At the transition-state theory on ωB97M-V//r²SCAN+rVV10 level, the reaction O-H* + Ru(EtCp)2 → O-Ru(EtCp)* + EtCpH (Ru(EtCp)2 = bis(ethylcyclopentadienyl)ruthenium) at a full inhibitor layer of benzotriazole (bound by benzotriazole + OH* → C6H4N3* + H2O; 2.1 per nm²), less one molecule per cell, on amorphous SiO2 with 4.1 OH per nm² (1.45 nm² cell, gas at 10 Pa) (remark: not checked against measurements; one patch of a glass that a learned potential made; the reference layer relaxed to a lower form; the slab has a lower form; with estimated vibrations) shows a log10 of the rate coefficient for desorption of the gaseous product in s⁻¹ at 250 °C of 6.4 and a log10 of the reaction probability per surface collision at 250 °C of -14.8.